Task: estimate the DFT-r2SCAN result for Cr migration by the vacancy mechanism in NiSi2 [Fm-3m] (on Ni's site, paired with a vacancy of Ni).
Answer: net atomic charge of Cr from Bader analysis, lowest-energy state 0.06 e, magnetic moment of Cr in the lowest-energy state 0 μ_B, relaxation volume Ω_rel of the lowest-energy state -8.1 Å³ and shortest Cr-Si distance in the lowest-energy state 2.32 Å

Task: estimate the DFT-r2SCAN result for chromium substituting for tantalum (CrTa) in tantalum mononitride [P-62m] (lowest-energy inequivalent site).
Answer: Bader charge on Cr 1.05 e, local magnetic moment on Cr 2.11 μ_B, defect relaxation volume -2.7 Å³ and d_min(Cr-N) 1.98 Å